CaIn2 (P63/mmc): calculated and measured properties

Lattice constant c
- experiment: 7.75 Å (CaIn2 type)
- calculated, DFT-PBE: 7.809 Å
- calculated, DFT-PBEsol: 7.632 Å
- calculated, DFT (r2SCAN): 7.811 Å

Lattice constant a
- experiment: 4.895 Å (CaIn2 type)
- calculated, DFT-PBE: 4.962 Å
- calculated, DFT-PBEsol: 4.872 Å
- calculated, DFT (r2SCAN): 4.904 Å